Computed values

Crystal, Space group, System, Functional, Remark, Result
CoPt₃Al₂, Cm, -, OFR2, -, N(E) within ~0.4 eV of EF 0.587 states/eV per atom; spin polarization ratio near the Fermi energy -27.82 %; max. atomic spin moment ms 1.166 μ_B
Fe2CuCo2NiCdGa, P-4m2, 2 + 2 superlattice, r2SCAN meta-GGA, -, N(E) within ~0.4 eV of EF 0.512 states/eV per atom; spin polarization ratio near the Fermi energy -37.10 %; max. atomic spin moment ms 3.044 μ_B
Ti₆WIr₅, Cmmm, -, r2SCAN+SOC, -, N(E) within ~0.4 eV of EF 0.816 states/eV per atom
SmOBr, P4/nmm, -, rev-vdW-DF2+SOC, "doubtful: the average over energy may be far from the value at the Fermi level itself, and can even change the other way", N(E) within ~0.4 eV of EF 1.963 states/eV per atom
Ta3Rh, Pm-3n, -, MS-B86bl, -, N(E) within ~0.4 eV of EF 0.641 states/eV per atom
TiSeS, R3m, 2 + 2 superlattice, DFT-LDA, -, N(E) within ~0.4 eV of EF 0.339 states/eV per atom
TaAg, Cmme, -, vdW-DF2, -, N(E) within ~0.4 eV of EF 0.693 states/eV per atom
TaCoMo, P-4m2, 2 + 2 superlattice, DFT (PBEsol), -, N(E) within ~0.4 eV of EF 1.149 states/eV per atom
DyCuOSe, P4/nmm, -, DFT (PBEsol), -, N(E) within ~0.4 eV of EF 1.592 states/eV per atom; spin polarization ratio near the Fermi energy -93.44 %; max. atomic spin moment ms 4.754 μ_B
MnCuCo₄Sn₂, P4/mmm, 1 + 1 superlattice, DFT-LDA, -, N(E) within ~0.4 eV of EF 1.038 states/eV per atom; spin polarization ratio near the Fermi energy 4.82 %; max. atomic spin moment ms 2.656 μ_B
TaCo4Cu, F-43m, -, r2SCAN meta-GGA, -, N(E) within ~0.4 eV of EF 0.942 states/eV per atom; spin polarization ratio near the Fermi energy -52.06 %; max. atomic spin moment ms 1.597 μ_B
HfTiNb₄, C2/m, 2 + 2 superlattice, HSE06 hybrid DFT, "doubtful: the cells may differ in a second way, such as a distortion that only some of them made, so their differences needn't come from the stated change", N(E) within ~0.4 eV of EF 0.935 states/eV per atom
Hf8VMo, P21/m, 2 + 2 superlattice, DFT (PBEsol), -, N(E) within ~0.4 eV of EF 1.093 states/eV per atom; spin polarization ratio near the Fermi energy -6.97 %; max. atomic spin moment ms 1.165 μ_B
Ca₄LaLuGe₂N₂, P4/mmm, 1 + 1 superlattice, WC, -, N(E) within ~0.4 eV of EF 0.088 states/eV per atom
HfSc2Au, P4/mmm, -, HSE06 hybrid DFT, -, N(E) within ~0.4 eV of EF 0.794 states/eV per atom
gallium, Cmcm, -, DFT (PBEsol), -, N(E) within ~0.4 eV of EF 0.349 states/eV per atom
PdAl2, Fm-3m, -, r2SCAN meta-GGA, -, N(E) within ~0.4 eV of EF 0.369 states/eV per atom
Ni₂Sn₂Al, P-3m1, -, HSE12s, -, N(E) within ~0.4 eV of EF 0.306 states/eV per atom
Cu₃Ru₃Ir₂, P-6m2, 1 + 1 superlattice, SCAN, -, N(E) within ~0.4 eV of EF 1.152 states/eV per atom
La₂FeRuAl₆, P4/mmm, 1 + 1 superlattice, r2SCAN meta-GGA, -, N(E) within ~0.4 eV of EF 0.318 states/eV per atom
Zr8Co2IrPt, P4212, 2 + 2 superlattice, DFT (PBEsol), -, N(E) within ~0.4 eV of EF 1.237 states/eV per atom
Ni2ZnHgGa2, P-4m2, 2 + 2 superlattice, DFT (PBEsol), -, N(E) within ~0.4 eV of EF 0.418 states/eV per atom
TaVIr₂, P4/mmm, 2 + 2 superlattice, vdW-DF-C09, -, N(E) within ~0.4 eV of EF 0.942 states/eV per atom
Zr₆FeSe₂, P-62m, -, r2SCAN+rVV10, -, N(E) within ~0.4 eV of EF 0.745 states/eV per atom